Simulation summary

## SiO$_2$ layer on the (110) surface of silicon, Si atom (bonded to 4 Si at 2.33 to 2.38 Å; 2.9 Å into the Si from the interface) in a stack
HSE results
remark: one small model of the interface
silicon partial atomic charge (IAO scheme, ground state): -0.05 e

## SiO$_2$/relaxed Si$_{0.75}$Ge$_{0.25}$(001), Si atom (bonded to 1 O at 1.67 Å and 3 Si at 2.32 to 2.44 Å; 1.8 Å into the Si0.75Ge0.25 from the interface) in a stack
HSE results
remark: one small model of the interface; the alloy is an ordered stand-in
silicon partial atomic charge (IAO scheme, ground state): 0.49 e

## SiO$_2$/4H-SiC(11$\bar{2}$0) system with nitrogen incorporation, Si atom (bonded to 1 N at 1.89 Å and 2 C at 2.05 to 2.08 Å; 0.0 Å from the defect's centre; 0.4 Å into the 4H-SiC from the interface) at a Si dangling bond (backed by two C and one N) (charge -1; 0.4 Å into the 4H-SiC from the interface) in a stack
HSE results
remark: one small model of the interface
silicon partial atomic charge (IAO scheme, ground state): 0.38 e

## Si(001)/SiO$_2$/HfO$_2$ structure with lanthanum incorporated in the gate dielectric, Si atom (bonded to 3 Si at 2.35 to 2.42 Å; 0.0 Å from the defect's centre; 0.4 Å into the Si from the Si/SiO2 interface at the channel's lower face) at a Si dangling bond (backed by three Si) (charge -1; 0.4 Å into the Si from the Si/SiO2 interface at the channel's lower face) in a stack
HSE results
remark: one small model of the interface
silicon partial atomic charge (IAO scheme, ground state): -0.34 e

## HfO$_2$/SiO$_2$ dielectric stack on the (001) surface of Si$_{0.75}$Ge$_{0.25}$ constrained in plane to the Si lattice constant, Si atom (bonded to 1 H at 1.60 Å and 3 Si at 2.34 to 2.36 Å; bonded to the added H; 7.5 Å into the Si0.75Ge0.25 from the Si0.75Ge0.25/SiO2 interface at the channel's lower face) at interstitial H (charge +1; 6.6 Å into the Si0.75Ge0.25 from the Si0.75Ge0.25/SiO2 interface at the channel's lower face) in a stack
HSE results
remark: one small model of the interface; the alloy is an ordered stand-in
silicon partial atomic charge (IAO scheme, ground state): 0.23 e

## amorphous SiO$_2$ on an amorphous InGaZnO$_4$ substrate, Si atom (bonded to 3 O at 1.55 to 1.56 Å; 5.0 Å from the defect's centre; 1.7 Å into the amorphous SiO2 from the interface) at an O vacancy with added H (charge +3; 1.2 Å into the amorphous InGaZnO4 from the interface) in a stack
HSE results
remark: one small model of the interface; includes a wider rearrangement of the stack; atoms move off their sites; the passivant doesn't stay bonded at the defect
silicon partial atomic charge (IAO scheme, ground state): 1.83 e